{"formula": "tetragonal ordered Mg0.4Hg0.2Zn0.4Se", "sg": "I-4m2, no. 119", "xc": "HSE06 with spin–orbit coupling", "undoped conductivity over relaxation time (a, 900 K) [×10¹⁸ per Ω m s]": 6.9e-05, "undoped conductivity over relaxation time (c, 900 K) [×10¹⁸ per Ω m s]": 4.8e-05}
{"formula": "Sr4BiAsO", "sg": "I4mm", "xc": "HSE06 with spin–orbit coupling", "undoped conductivity over relaxation time (a, 600 K) [×10¹⁸ per Ω m s]": 3.9e-05, "undoped conductivity over relaxation time (a, 900 K) [×10¹⁸ per Ω m s]": 0.0035, "undoped conductivity over relaxation time (c, 600 K) [×10¹⁸ per Ω m s]": 5.3e-06, "undoped conductivity over relaxation time (c, 900 K) [×10¹⁸ per Ω m s]": 0.00049}